Computed values

WC gives Hf2Nb2C2SeS (P3m1) (2 + 2 superlattice) a density of states within about 0.4 eV of the Fermi level of 0.356 states/eV per atom.